ScInN2 (space group R-3m)
functional: PET-OMAD-S (machine-learned potential)
cell volume per atom: 11.8 Å³/atom

W2VSi2Ge (space group Cmmm)
functional: GGA-PBEsol
cell volume per atom: 14.1 Å³/atom

NaIrTe2 (space group P63/mmc), +1.5% biaxial strain in the (0001) plane
functional: PBE0
cell volume per atom: 26.4 Å³/atom

orthorhombic Cu5Au3 (space group Cmmm, orthorhombic)
functional: HSE
cell volume per atom: 14.2 Å³/atom

BaSr3Sn2Te6 (space group Cm)
functional: r²SCAN
cell volume per atom: 37.3 Å³/atom

trigonal NbHf2C3 (space group P-3m1, trigonal), uniaxial strain ε = -0.8% along [0001]
functional: MS-B86bl
cell volume per atom: 11.9 Å³/atom

WRuCoNi (space group Pmmm), +3% biaxial strain in the (001) plane
functional: r²SCAN
cell volume per atom: 12.9 Å³/atom

tetragonal Ga2BAs3 (space group I-4m2, tetragonal)
functional: r²SCAN
cell volume per atom: 19.5 Å³/atom